Simulation summary

ωB97M-V//ωB97X-D3(BJ) gives the vapor-phase elimination of atomic Cl from MnO3Cl to give MnO3 (remark: not checked against measurements; unsure, as CCSD(T) disagrees; the double hybrid and the other functionals disagree) a bond dissociation energy (BDE) at 0 K of 2.12 eV.
RPBE on rescaled PBEsol geometries predicts that a free-standing wire, 0.46 nm across and running along [110], of cubic Pt (space group Fm-3m) (longitudinal transport at 300 K, 3 atoms per period) (remark: not checked against measurements; functionals differ widely on its moments; its moments gain little, and may vanish with more k-points) has a ballistic conductance for a Fermi level shift of -0.2 eV of 4.59 G₀, a ballistic conductance for a Fermi level shift of -0.1 eV of 5.50 G₀, a ballistic conductance for a Fermi level shift of +0.1 eV of 5.11 G₀ and a ballistic conductance for a Fermi level shift of +0.2 eV of 4.32 G₀.